{"compound": "Rb2I2ClF3", "space_group": "Pm", "method": "HSE06", "computed energy band gap [eV]": 3.80}